gaseous NiH(iPr-amd), name: (N,N'-diisopropylacetamidinato)hydridonickel | ωB97X-D3(BJ) | q_Hirshfeld(Ni): 0.28 e | q_Hirshfeld(terminal H on central Ni): -0.18 e | Hirshfeld charge on the N,N'-diisopropylacetamidinato ligand: -0.10 e | Hirshfeld spin on Ni: 1.73 | Hirshfeld spin population ρ_spin of the single-atom H substituent on the central Ni: 0.06 | Hirshfeld spin population on the N,N'-diisopropylacetamidinato ligand: 0.21